Calculated properties

The point defect Ar_i in zinc-blende gallium(III) arsenide (F-43m) was studied in r²SCAN, where its nearest-neighbour Ar–Ga distance, charge state 0 equals 2.61 Å.

A Zn atom (with a share of the trapped electrons; neighbours O at 1.99, 2.04 and 2.06 Å; nearest metal Ga at 2.57 Å; 1.63 Å from the defect) at an O vacancy (charge 0; the missing O was bonded to 1 Ga and 2 Zn; nearest metals Ga at 1.5 Å, Zn at 1.6 Å, Zn at 2.0 Å, Ga at 3.1 Å and Zn at 3.6 Å) in amorphous Ga-Zn oxide (Ga:Zn = 1:2) was studied in HSE06 on r²SCAN geometries (remark: such values missed their lab check; a learned potential made the glass; the sign means little, as η is near 1), where its ⁶⁷Zn quadrupolar coupling constant C_Q equals -9.8 MHz and its EFG asymmetry parameter η equals 0.91.

Within a mean-field microkinetic model on RPBE//rev-vdW-DF2 (worse than guessing on published processes), thermal ALD of Al3Ta on Al-terminated Al3Ta(110) using Ta(CH3O)5 and then Al(C2H5)3 (doses: 10 Pa for 2 s then 100 Pa for 10 s, with 5 s purges) (remark: this model missed its lab check; the model has no sink for the precursor's carbon, so any that stays limits growth; saturation is unsure, as dense layers rebuild the surface; the cycles deposit an excess of the co-reactant's metal, with solid Al2O3 favoured; the co-reactant alone keeps depositing its own metal) is found to have a net Al loading per cycle at T = 400 °C of 8.2 atoms/nm² and a net Ta loading per cycle at T = 400 °C of 0.00 atoms/nm².

Within B2GP-PLYP-D3(BJ)//ωB97X-D3(BJ), Mo(C2H4)(CO)4⁻ formation through loss of neutral CO in DEA to gaseous Mo(C2H4)(CO)5 (remark: not checked against measurements) is found to have a thermochemical threshold at 0 K of -0.10 eV.

an adsorbed Mg monomer on clean W2N(001) in the tetragonal β-Mo2N-type phase was studied in transition-state theory on r²SCAN+rVV10 with rev-vdW-DF2's prefactor (remark: this method missed its lab check on barriers; the program warned about an electronic state; the slab's magnetism may be an artefact; the surface is metastable, as it has a lower form), where its single-path hopping rate in the most favourable direction at 25 °C equals 1400 s⁻¹, its single-path hopping rate in the most favourable direction at 100 °C equals 120000 s⁻¹, its single-path hopping rate in the most favourable direction at 250 °C equals 1.9e+07 s⁻¹ and its single-path hopping rate in the most favourable direction at 400 °C equals 3.2e+08 s⁻¹.

R3m-phase InGaZnO4 doped on the Zn site at Ge/(Ge + Zn) = 25 at.% (3.1×10²¹ Ge atoms/cm³) (crystal with Ga and Zn in separate layers, periodic array of neutral dopants, at the undoped r2SCAN lattice, no spin-orbit coupling) was studied in LAK on r²SCAN geometries (remark: not checked against measurements; the valence band edge is ill-defined), where its doping-induced shift of the lowest VBM-derived level equals -1.015 eV, its spectral weight in the lowest-energy level arising from valence band edge splitting equals 25 %, its dopant-induced energy shift of the second-lowest-lying state split from the valence-band edge equals -0.479 eV and its weight of the second-lowest split VBM level in the spectral function equals 41 %.

Within rev-vdW-DF2, the CoF2 adsorbate on the Co/Si-terminated CoSi(100) facet (remark: some starts fell apart, so it may be short-lived) is found to have a closest Co(ads)–Si(surf) contact of 2.20 Å, a shortest bond between an Co atom of the adsorbate and an Co atom of the surface of 2.43 Å, a closest F(ads)–Co(surf) contact of 1.98 Å and a largest Co-F bond length inside the adsorbate of 1.92 Å.

A Zn atom (bonded to 3 O and 1 H; to 3 O without the defect; 1.82 Å from the defect) at interstitial H (charge -1; as H on metal; nearest metals Zn at 1.7 Å, Zn at 1.8 Å, In at 2.1 Å, Zn at 3.1 Å and Zn at 3.7 Å) in amorphous In-Zn-O with In:Zn = 1:2 was studied in r²SCAN (remark: such values missed their lab check; a learned potential made the glass; usually not the lowest form at this charge), where its ⁶⁷Zn quadrupolar coupling constant C_Q equals 31.5 MHz and its EFG asymmetry parameter η equals 0.23.

Within scalar-relativistic PBE0, an isolated Al⁰–V⁰ atom pair (lowest electronic state found, relative to the separate atoms) (remark: not checked against measurements) is found to have a pair potential V(r) at r = 0.45 Å of 877.6 eV, a pair potential V(r) at r = 0.5 Å of 646.9 eV, a pair potential V(r) at r = 0.6 Å of 380.9 eV, a pair potential V(r) at r = 0.7 Å of 244.5 eV, a pair potential V(r) at r = 0.8 Å of 163.1 eV and a pair potential V(r) at r = 0.9 Å of 106.0 eV.

Within optB88-vdW//rev-vdW-DF2, the reaction Al(N(CH3)2)3* + RhCl(CO)2* → Al(N(CH3)2)3Cl* + Rh(CO)2* on Al/Rh-terminated RhAl(110) (remark: the same calculation in rev-vdW-DF2 missed its lab check) is found to have an E_act vs. separately adsorbed reactants of 1.10 eV.

Pca2_1 HfO2:(La,Gd) with 3.12% La and 3.12% Gd on the cation sublattice and 1.56% charge-compensating V_O on the O sublattice (stress-free, one quasi-random Hf30LaGdO63 cell) was studied in GGA-PBEsol (remark: not checked against measurements), where its Hill-averaged bulk modulus equals 205 GPa and its shear modulus G (VRH) equals 104 GPa.

Within r²SCAN+rVV10, the reaction O-H* + butanal → O-(butanal·H)* on amorphous WO3 with 4.1 OH/nm² (model of the native oxide on W) (1.46 nm² cell) (remark: this method missed its lab check on barriers; one patch of a glass that a learned potential made) is found to have an E_TS − E_IS, with the adsorbed state as initial state (IS) of 0.53 eV and a transition-state energy referenced to the reactants at infinite separation of -0.55 eV.